Calculated properties

| crystal | space group | case | functional | electron affinity [eV] |
|---|---|---|---|---|
| GaAl₃N₂P₂ (010) | #8 | 5.2 Å thick | MS-PBEl | 3.51 |